{"formula": "silver gallium telluride", "sg": "No. 39", "xc": "PBE+D3(BJ)", "energy relative to the I-42d order [meV/atom]": 31.29}